DFT results

Formula	Symmetry	Functional	Result
SrPtIn	Pnma	the Boltzmann equation for a metal (on r2SCAN's electron-phonon coupling, with PBEsol's spin-orbit correction)	electronic mean free path ℓ at room temperature from r²SCAN, with any spin–orbit coupling correction included 7.3 nm; phonon-limited electrical resistivity at room temperature (r2SCAN, including any spin-orbit correction) 30.96 micro-ohm cm; ρ(300 K) for 8 nm × 8 nm wire (r2SCAN, SOC-corrected where applicable) 29.8 micro-ohm cm; electron mean free time in the Drude model at room temperature 12.6 fs; r2SCAN electrical resistivity anisotropy ratio (max/min, including any SOC correction) 2.33; ρ<sub>ph</sub>(300 K) along the best-conducting direction (r2SCAN, SOC-corrected where applicable) 19.61 micro-ohm cm
Fe<sub>3</sub>B<sub>4</sub>	Immm	r2SCAN	computed bandgap 0.00 eV
clinopyroxene ZnSiO3	C2/c	r2SCAN	lattice thermal conductivity along the most conductive direction at room temperature (BTE, r2SCAN) 5.61 W/(m·K)
NaInS<sub>2</sub>	R-3m	an independent-particle absorption spectrum (r2SCAN, shifted to HSE06's gap)	computed energy of the absorption threshold above the fundamental gap 0.83 eV; birefringence at a wavelength of 589 nm 0.112; refractive index at a wavelength of 589 nm 2.44